Simulation summary

Formula & System & Theory & Remark & O K-edge XANES onset shift (same atom, with defect minus without) [eV] & Defect-induced shift of the same atom's O K-edge absorption centroid [eV] \\
\hline
amorphous In-Ga-O with In:Ga = 1:5 & O atom (neighbours Ga at 1.86 Å (which has 5 O), Ga at 1.89 Å (3 O), In at 2.11 Å (5 O); 2.44 Å from the defect) at an O vacancy (charge 0; the missing O was bonded to 3 Ga; nearest metals Ga at 1.4 Å, Ga at 1.6 Å, Ga at 2.8 Å, Ga at 3.2 Å and Ga at 3.4 Å) & r2SCAN with half a core hole & such values missed their lab check; a learned potential made the glass & 0.06 & -0.33 \\